[rev-vdW-DF2] SiH3Cl adsorbate on the Si termination of TaSi2(10-12) with an existing CH3O adlayer (7.9 CH3O nm⁻²), 1.53 nm² cell (remark: the surface itself rearranges; an adsorbed state may be short-lived; it may split as it lands; the layer has a lower arrangement that the search missed; the search may have missed a lower arrangement of the layer; may include a further rebuilding of the surface): nearest-neighbour Si_ads–Ta_surf distance = 2.52 Å, shortest Si-Si bond length at the adsorbate/surface interface = 2.87 Å, nearest-neighbour H_ads–Ta_surf distance = 1.85 Å, nearest-neighbour Cl_ads–Ta_surf distance = 2.65 Å, maximum Si-H bond length within the adsorbate = 1.82 Å, Si–Cl bond length in the adsorbate = 2.34 Å